formula	system	functional	remark	result
bare Rh(111)	reaction Ru(EtCp)2 → C14H17Ru* + H* (by C-H scission; Ru(EtCp)2 = bis(ethylcyclopentadienyl)ruthenium) at a full inhibitor layer of butanethiol (bound by BuSH → C4H9S* + ½ H2; 7.0 per nm²), 0.99 nm² cell, gas at 10 Pa	transition-state theory on rev-vdW-DF2//r2SCAN+rVV10	not checked against measurements; a surface atom is drawn up, over an unknown barrier; from a constrained structure, not a true saddle; its electronic state is in doubt; r2SCAN+rVV10's magnetism here may be an artefact; the final products' energy is unknown; with estimated vibrations	log10 of the net rate per site in s⁻¹ at 150 °C, ignoring competing reactions -57.1; log10 of the net rate per site in s⁻¹ at 250 °C, ignoring competing reactions -46.5; log10 of the net rate per site in s⁻¹ at 350 °C, ignoring competing reactions -39.2
amorphous SiO2 surface bearing 4.1 OH groups per nm²	reaction O-H* + Mo(MeCp)(CO)2(NO) → O-Mo(CO)2(NO)* + MeCpH (Mo(MeCp)(CO)2(NO) = dicarbonyl(methylcyclopentadienyl)(nitrosyl)molybdenum) at a full inhibitor layer of bis(dimethylamino)dimethylsilane (bound by SiMe2(NMe2)2 + H* → SiC4H12N* + C2H7N; 2.1 per nm²), at a gas pressure of 10 Pa, in a 1.45 nm² simulation cell	transition-state theory on r2SCAN+rVV10	not checked against measurements; from a constrained structure, not a true saddle; one patch of a glass that a learned potential made; the slab has a lower form; with estimated vibrations	log10 of the net rate per site in s⁻¹ at 150 °C, ignoring competing reactions -13.7; log10 of the net rate per site in s⁻¹ at 250 °C, ignoring competing reactions -11.3; log10 of the net rate per site in s⁻¹ at 350 °C, ignoring competing reactions -9.7
bare ruthenium(0001)	reaction Hf(NMe2)4 → Hf(NMe2)3* + NMe2* (Hf(NMe2)4 = tetrakis(dimethylamido)hafnium) at a full inhibitor layer of octylphosphonic acid (bound by OctPO3H2 → PC8H18O3* + ½ H2; 5.7 per nm²), less one molecule per cell,, at a gas pressure of 10 Pa, in a 1.57 nm² simulation cell	transition-state theory on r2SCAN+rVV10	not checked against measurements; a surface atom is drawn up, over an unknown barrier; from a constrained structure, not a true saddle; the final products' energy is unknown; the reference layer relaxed to a lower form; with estimated vibrations	log10 of the net rate per site in s⁻¹ at 150 °C, ignoring competing reactions -102.6; log10 of the net rate per site in s⁻¹ at 250 °C, ignoring competing reactions -84.2; log10 of the net rate per site in s⁻¹ at 350 °C, ignoring competing reactions -71.8
TiN (100), bare	reaction RuCpEt(CO)2 → Ru(C5H5)Et(CO)* + CO* (RuCpEt(CO)2 = dicarbonyl(cyclopentadienyl)(ethyl)ruthenium) at a full inhibitor layer of acetylacetone (enol) (bound by Hacac → C5H7O2* + ½ H2; 3.4 per nm²), at a gas pressure of 10 Pa, in a 1.78 nm² simulation cell	transition-state theory on optB88-vdW//r2SCAN+rVV10	not checked against measurements; from a constrained structure, not a true saddle; its electronic state is in doubt; the final products' energy is unknown; with estimated vibrations	log10 of the net rate per site in s⁻¹ at 150 °C, ignoring competing reactions -44.0; log10 of the net rate per site in s⁻¹ at 250 °C, ignoring competing reactions -36.0; log10 of the net rate per site in s⁻¹ at 350 °C, ignoring competing reactions -30.5
hydroxylated wurtzite ZnO(0001), with 5.6 bridging OH per nm²	reaction Ru(tmm)(CO)3 → RuC7H6O3* (in which the surface's O-H bond parts; Ru(tmm)(CO)3 = tricarbonyl(trimethylenemethane)ruthenium) at a full inhibitor layer of (dimethylamino)trimethylsilane (bound by SiMe3(NMe2) + H* → SiC3H9* + C2H7N; 2.8 per nm²), less one molecule per cell,, 1.44 nm² cell, gas at 10 Pa	transition-state theory on ωB97M-V//r2SCAN+rVV10	not checked against measurements; other bonds change too; the polar slab has an unscreened field; the product can fall back, so it assumes a further step that takes 1 s; with estimated vibrations	log10 of the net rate per site in s⁻¹ at 150 °C, ignoring competing reactions -3.8; log10 of the net rate per site in s⁻¹ at 250 °C, ignoring competing reactions -6.0; log10 of the net rate per site in s⁻¹ at 350 °C, ignoring competing reactions -7.5
bare tungsten(110)	reaction Mo(cht)(CO)3 → Mo(cht)(CO)2* + CO* (Mo(cht)(CO)3 = tricarbonyl(cycloheptatriene)molybdenum) at a full inhibitor layer of ethanol (bound by EtOH → C2H5O* + ½ H2; 6.7 per nm²), at a gas pressure of 10 Pa, in a 1.48 nm² simulation cell	transition-state theory on rev-vdW-DF2//r2SCAN+rVV10	not checked against measurements; a higher saddle may lie on the way; a spectator ligand has slipped on or left its metal; from a constrained structure, not a true saddle; other bonds change too; the inhibitors move aside, over an unknown barrier; the top is only an upper limit; the top may be a constrained point on the way into the layer; with estimated vibrations	log10 of the net rate per site in s⁻¹ at 150 °C, ignoring competing reactions -36.9; log10 of the net rate per site in s⁻¹ at 250 °C, ignoring competing reactions -30.8; log10 of the net rate per site in s⁻¹ at 350 °C, ignoring competing reactions -26.6
amorphous HfO2 surface bearing 6.7 OH groups per nm²	reaction [C2H3O2]* + HfCpCl3 → Cl* + [C2H3O2]Hf(C5H5)Cl2* (HfCpCl3 = trichloro(cyclopentadienyl)hafnium) at a full inhibitor layer of acetic acid (bound by AcOH + OH* → C2H3O2* + H2O; 6.7 per nm²), less one molecule per cell,, at a gas pressure of 10 Pa, in a 1.19 nm² simulation cell	transition-state theory on HSE06-D3(BJ)//r2SCAN+rVV10	not checked against measurements; an unconfirmed saddle; one patch of a glass that a learned potential made; other bonds change too; the product can fall back, so it assumes a further step that takes 1 s; with estimated vibrations	log10 of the net rate per site in s⁻¹ at 150 °C, ignoring competing reactions -11.2; log10 of the net rate per site in s⁻¹ at 250 °C, ignoring competing reactions -11.0; log10 of the net rate per site in s⁻¹ at 350 °C, ignoring competing reactions -11.6
Si(100)-(2×1), with one H on each dimer atom, carrying the product of Si-H* + Ru(tmm)(CO)3 → Si-Ru(CO)3(tmm·H)*	reaction Ru(CO)3(tmm·H)* + H2 → RuH(CO)3* + tmm·H2, at a gas pressure of 10 Pa, in a 1.18 nm² simulation cell	transition-state theory on rev-vdW-DF2//r2SCAN+rVV10	not checked against measurements; the precursor's own reaction is doubtful	log10 of the net rate per site in s⁻¹ at 150 °C, ignoring competing reactions -11.0; log10 of the net rate per site in s⁻¹ at 250 °C, ignoring competing reactions -8.2; log10 of the net rate per site in s⁻¹ at 350 °C, ignoring competing reactions -6.4; log10 of the net rate per site in s⁻¹ at 450 °C, ignoring competing reactions -5.0
amorphous Al2O3 surface bearing 7.2 OH groups per nm²	reaction O-H* + MoCl5 → O-MoCl4* + HCl at a full inhibitor layer of FC6H4NH2 (bound by FC6H4NH2 + OH* → C6H5NF* + H2O; 3.6 per nm²), at a gas pressure of 10 Pa, in a 1.11 nm² simulation cell	transition-state theory on r2SCAN+rVV10	not checked against measurements; from a constrained structure, not a true saddle; one patch of a glass that a learned potential made; the adsorbed precursor is ionized, so this holds only at about one per cell; the slab has a lower form; with estimated vibrations	log10 of the net rate per site in s⁻¹ at 250 °C, ignoring competing reactions -11.0; log10 of the net rate per site in s⁻¹ at 400 °C, ignoring competing reactions -9.1; log10 of the net rate per site in s⁻¹ at 550 °C, ignoring competing reactions -7.8
bare Mo(110)	reaction ZnEt2 → C4H9Zn* + H* (by C-H scission; ZnEt2 = diethylzinc) at a full inhibitor layer of butanethiol (bound by BuSH → C4H9S* + ½ H2; 5.9 per nm²), 1.54 nm² cell, gas at 10 Pa	transition-state theory on r2SCAN+rVV10	not checked against measurements; assumes that the H is carried off; from a constrained structure, not a true saddle; other bonds change too; the inhibitors move aside, over an unknown barrier; the top may be a constrained point on the way into the layer; with estimated vibrations	log10 of the net rate per site in s⁻¹ at 150 °C, ignoring competing reactions -19.7; log10 of the net rate per site in s⁻¹ at 250 °C, ignoring competing reactions -16.0; log10 of the net rate per site in s⁻¹ at 350 °C, ignoring competing reactions -13.5
bare copper(111)	reaction HfCp(NMe2)3 → C11H22HfN3* + H* (by C-H scission; HfCp(NMe2)3 = (cyclopentadienyl)tris(dimethylamido)hafnium) at a full inhibitor layer of thiophene (bound by thiophene → C4H3S* + ½ H2; 4.7 per nm²), less one molecule per cell,, at a gas pressure of 10 Pa, in a 1.48 nm² simulation cell	transition-state theory on r2SCAN+rVV10	not checked against measurements; a product has no bond to the surface, and might desorb; assumes that the H is carried off; with estimated vibrations	log10 of the net rate per site in s⁻¹ at 150 °C, ignoring competing reactions -3.9; log10 of the net rate per site in s⁻¹ at 250 °C, ignoring competing reactions -3.6; log10 of the net rate per site in s⁻¹ at 350 °C, ignoring competing reactions -3.4
hydroxylated m-ZrO2(-111) with 4.5 bridging OH/nm²	reaction O-H* + Ru(EtCp)(dmpd) → O-Ru(dmpd)* + EtCpH (Ru(EtCp)(dmpd) = (2,4-dimethylpentadienyl)(ethylcyclopentadienyl)ruthenium), at a gas pressure of 10 Pa, in a 1.33 nm² simulation cell	transition-state theory on HSE06-D3(BJ)//r2SCAN+rVV10	r2SCAN+rVV10 missed its lab check on sticking probabilities; crowded by its periodic images	log10 of the net rate per site in s⁻¹ at 150 °C, ignoring competing reactions -13.8; log10 of the net rate per site in s⁻¹ at 250 °C, ignoring competing reactions -10.1; log10 of the net rate per site in s⁻¹ at 350 °C, ignoring competing reactions -7.7; log10 of the net rate per site in s⁻¹ at 450 °C, ignoring competing reactions -6.0